Task: estimate the DFT (PBEsol) result for NaSrP [P6̄2m, #189] (+1% (0001) biaxial strain) (remark: without LO-TO splitting).
Answer: top optical phonon 250 cm⁻¹

Q: What does revPBE give for HfAuGa [P6̄m2, #187] (+4.5% (0001) biaxial strain)?
A: The density of states within about 0.2 eV of the Fermi level is 0.465 states/eV per atom.